Calculated properties

oxygen vacancy (V_O) close to the interface between amorphous SiO2 and amorphous InGaZnO4, a-SiO2 side, 0.1 Å from interface 2, local coordination 2 In + 1 Si / DFT-HSE06 (remark: one site in one model; shallow levels aren't counted; a nearby site is lower; a lower state of another sort isn't counted) / energetically favored charge state with the Fermi level at the top of the valence band of amorphous InGaZnO4 2 e / q(EF = E_CBM), a-InGaZnO4 0.00 e
complex of one oxygen vacancy and 2 fluorine atoms near the a-Al2O3/a-InGaZnO4 interface, 0.7 Å from interface 2 on the amorphous InGaZnO4 side / DFT-r2SCAN (remark: one site in one model; shallow levels aren't counted) / energetically favored charge state with the Fermi level at the top of the valence band of amorphous InGaZnO4 2 e / q(EF = E_CBM), a-InGaZnO4 0.00 e